We ran DD-r2SCAN on the Ge–H complex (Ge_C–H_i) in cubic diamond (C) (spin magnetic moments of 1 and 0 μB in charge states 0 and -1, respectively, metastable in charge state 0) (remark: the pair isn't bound at some charges; such barriers missed their lab check, and real ones can be far lower) and found that its classical barrier to electron trapping by the defect in charge state 0, from configuration-coordinate curves is 1.85 eV.
When a substitutional Ni impurity at the Al site (NiAl) in alpha-Al2O3 (R-3c, No. 167) (M_tot = 0 μ_B at q = +1, M_tot = 1 μ_B at q = 0) is calculated with r2SCAN (remark: such barriers missed their lab check, and real ones can be far lower), the classical barrier for hole capture at charge state 0 (configuration-coordinate diagram) is 0.02 eV and the Marcus-theory energy barrier to hole capture, initial charge 0 is 0.01 eV.